Calculated properties

Re3N in P-6m2 was studied in PBEsol with spin–orbit coupling, where its temperature coefficient of resistivity at 300 K equals 0.41 % per K, its ρ(77 K) equals 1.6 uOhm cm, its ρ_wire (8 nm, 300 K, best of three axes) equals 15 uOhm cm, its electronic mean free path λ at T = 300 K weighted by contribution to the current equals 6.5 nm, its transport relaxation time τ_tr (Drude model, 300 K) equals 9.4 fs and its electronic heat conductivity λ_e at 300 K by the Wiedemann–Franz–Lorenz law equals 52 W/mK. Within r²SCAN, V3GaC in Cmcm is found to have a temperature coefficient of resistivity at 300 K of 0.39 % per K, a ρ(77 K) of 8.3 uOhm cm, a ρ_wire (8 nm, 300 K, best of three axes) of 70 uOhm cm, an electronic mean free path λ at T = 300 K weighted by contribution to the current of 2.7 nm, a transport relaxation time τ_tr (Drude model, 300 K) of 9.2 fs and an electronic heat conductivity λ_e at 300 K by the Wiedemann–Franz–Lorenz law of 10 W/mK.